Q: What does HSE give for a substitutional Sn impurity at the Te site (SnTe) in NiAs-type MgTe (1 of 36 replaced) (remark: doubtful: the cell isn't fully relaxed)?
A: The total spin moment m_s of the cell is 2 μ_B and the largest local spin magnetic moment μ_spin is 0.552 μ_B.